When detachment of the CH₂CHCHCHCHCH ring from Ru(cyclo[CH₂CHCHCHCHCH])* on Ru(101̄5), with both the ring and Ru remaining adsorbed is calculated with harmonic transition-state theory on optB88-vdW//rev-vdW-DF2 (remark: the same calculation in rev-vdW-DF2 missed its lab check on barriers; an adsorbate's ring lies on the surface, and has nearly left its metal; DFT didn't follow the whole path), the log10(k1/s⁻¹), forward step, T = 200 °C is 1.3, the log10(k1/s⁻¹), forward step, T = 300 °C is 3.3 and the log10(k1/s⁻¹), forward step, T = 400 °C is 4.6.

We ran harmonic transition-state theory on RPBE//rev-vdW-DF2 on the dissociation of adsorbed NH₂ into adsorbed NH and H on the Al/Ru-terminated RuAl(110) surface and found that its log10(k1/s⁻¹), forward step, T = 200 °C is 5.2, its log10(k1/s⁻¹), forward step, T = 300 °C is 6.6, its log10(k1/s⁻¹), forward step, T = 400 °C is 7.6 and its log10 of the reverse rate coefficient in s⁻¹ per surface site at 300 °C, for unit coverages of the reacting species is 2.1.

When the reaction Nb(Cp)* → Nb(cyclo[CCHCHCHCH])* + H* on Si-terminated NbSi2(10-12) precovered with 15.6 Si per nm² (A = 1.53 nm²) is calculated with harmonic transition-state theory on r²SCAN+rVV10//rev-vdW-DF2 (remark: the same calculation in rev-vdW-DF2 missed its lab check on clean surfaces' barriers; the surface itself rearranges; the layer rearranges into a lower form than its reference; an adsorbed state may be short-lived; the layer has a lower arrangement that the search missed; the saddle has no imaginary mode on a rigid slab; counts from the reactant's rearranged layer; the layer is metastable; the barrier may be too low, as DFT didn't follow the whole path; the saddle is mainly another motion than the bond's breaking; may be too fast, as any rise to the separated fragments isn't counted), the log10(k1/s⁻¹), forward step, T = 200 °C is -5.4, the log10(k1/s⁻¹), forward step, T = 300 °C is -2.4 and the log10(k1/s⁻¹), forward step, T = 400 °C is -0.2.

When HfH(NH)Cl* → HfHCl* + NH* on Hf/N-terminated HfN(100) is calculated with harmonic transition-state theory on rev-vdW-DF2 (remark: this method missed its lab check on barriers), the log10(k1/s⁻¹), forward step, T = 200 °C is -12.0, the log10(k1/s⁻¹), forward step, T = 300 °C is -7.6, the log10(k1/s⁻¹), forward step, T = 400 °C is -4.5 and the log10 of the reverse rate coefficient in s⁻¹ per surface site at 300 °C, for unit coverages of the reacting species is 8.3.

We ran harmonic transition-state theory on r²SCAN+rVV10//rev-vdW-DF2 on Al(C₂H₅)₃_ads + CuCl_ads → Al(C₂H₅)₃Cl_ads + Cu_ads on mixed Al/Cu-terminated θ-CuAl₂(101) (remark: the same calculation in rev-vdW-DF2 missed its lab check on barriers; the path's real top is probably higher; only an estimate, as no saddle converged) and found that its 200 °C forward rate constant per site at unit coverages, log10(k/s⁻¹) is -0.6, its 300 °C forward rate constant per site at unit coverages, log10(k/s⁻¹) is 1.6, its 400 °C forward rate constant per site at unit coverages, log10(k/s⁻¹) is 3.2 and its log10 of the reverse rate coefficient in s⁻¹ per surface site at 300 °C, for unit coverages of the reacting species is 4.6.

We ran harmonic transition-state theory on RPBE//rev-vdW-DF2 on Mo((CH₃)₃CN)2(N(CH₃)₂)2* → Mo(CH₃C(CH₂)(CH₃)N)((CH₃)₃CN)(N(CH₃)₂)2* + H* on Mo(321) at an B precoverage of 16.2 nm⁻² (A = 1.67 nm²) (remark: an adsorbed state may be short-lived; the barrier may be far too high, as the path may not begin at the reactant's lowest pose; may be too fast, as any rise to the separated fragments isn't counted) and found that its log10(k1/s⁻¹), forward step, T = 200 °C is 1.9, its log10(k1/s⁻¹), forward step, T = 300 °C is 3.8 and its log10(k1/s⁻¹), forward step, T = 400 °C is 5.2.

When the reaction Ni(CH2CHCH2)(Cp)* → Ni(CH2CCH2)(Cp)* + H* on Si-terminated NiSi2(111) precovered with 5.2 H per nm² (A = 1.15 nm²) is calculated with harmonic transition-state theory on RPBE//rev-vdW-DF2 (remark: the saddle is mainly another motion than the bond's breaking; may be too fast, as any rise to the separated fragments isn't counted), the log10(k1/s⁻¹), forward step, T = 200 °C is 0.0, the log10(k1/s⁻¹), forward step, T = 300 °C is 2.3, the log10(k1/s⁻¹), forward step, T = 400 °C is 3.9 and the log10 of the reactive sticking probability at 300 °C, assuming no blocking by the layer is -15.2.

When the elementary step SiH₃CH₃* → SiH₂CH₃* + H* on NiSi(111) (Ni/Si termination) precovered with 1.9 cyclopentadienyl (Cp) per nm² (A = 1.54 nm²) is calculated with harmonic transition-state theory on optB88-vdW//rev-vdW-DF2 (remark: the same calculation in rev-vdW-DF2 missed its lab check on clean surfaces' barriers; an adsorbed state may be short-lived), the log10(k1/s⁻¹), forward step, T = 200 °C is 7.7, the log10(k1/s⁻¹), forward step, T = 300 °C is 8.2 and the log10(k1/s⁻¹), forward step, T = 400 °C is 8.6.